DFT results

DFT (r2SCAN) gives an O atom (bonded to 1 In, 1 Ga and 1 Zn; 3.32 Å from the defect) at an O vacancy (charge +2; the missing O was bonded to 1 In, 1 Ga and 1 Zn; nearest metals In at 2.2 Å, Zn at 2.7 Å, Ga at 2.8 Å, Zn at 3.0 Å and Zn at 3.2 Å) in low-density a-InGaZnO₄ (ρ = 5.24 g/cm³) (remark: not checked against measurements; a learned potential made the glass; without the cell's charged background, about 0.2 eV higher per unit of positive charge; with the core hole its sign may differ) an O 1s binding energy shift without final-state effects, relative to the O average in the defect-free film of -0.15 eV and an initial-state O 1s core-level binding energy shift relative to the same atom in the defect-free structure of 0.27 eV.

r2SCAN ΔSCF on r2SCAN+rVV10 geometries predicts that a C atom (bonded to 3 H and C; one of 2 alike) of intact adsorbed HNEt2 on bare, unpassivated NiSi(010) (space group No. 62, Pnma setting, b shortest) (at a coverage of 0.89/nm²) (remark: not checked against measurements; the thin slab distorts; the surface is metastable, as it has a lower form; the hole is probably overscreened in this small cell) has a core-level C 1s binding-energy shift (relative to C bonded to 3 H and C in gaseous HNEt2, after adding the adsorbate-free surface's work function) of -0.38 eV and a final-state (screening) part of the C 1s shift (relative to C bonded to 3 H and C in gaseous HNEt2, after adding the adsorbate-free surface's work function) of -2.04 eV.